* titanium osmium germanide Ti3Os5Ge2 in R-3m, (11-23) facet: r2SCAN meta-GGA (remark: may be polar) surface energy σ 2.78 J m⁻²